{"formula": "W on the Al site at the (101)[010] symmetric tilt grain boundary in θ-CuAl2", "case": "substituting for Al 2.4 Å from the boundary plane, one solute atom per 0.92 nm²", "xc": "r2SCAN", "remark": "not checked against measurements; a lower structure of the clean boundary exists", "E_seg relative to a substitutional site in bulk CuAl2 (negative if bound) [eV]": -0.10}